{"compound": "La2Y2Lu2O9", "space_group": "P3m1", "system": "neutral Cu interstitial, 45-atom cell", "method": "r2SCAN", "highest spin magnetic moment among all atomic sites [μB]": 0.053}
{"compound": "HfTiO4", "space_group": "P21", "method": "PBEsol", "unit-cell parameter a [Å]": 4.945, "b [Å]": 5.034, "unit cell dimension c [Å]": 5.113}
{"compound": "ZnSiPAs", "space_group": "#160", "system": "As(P)[0], supercell of 28 atoms", "method": "LDA", "density of states within about 0.4 eV of the Fermi energy [states/eV per atom]": 0.099}
{"compound": "ordered AlSb₀.₇₅P₀.₂₅", "space_group": "#111", "system": "Sbᵢ[0], (001)-oriented, in-plane biaxial strain of -1%, supercell size 32 atoms", "method": "PBEsol", "largest atomic shift in the host crystal [Å]": 1.167}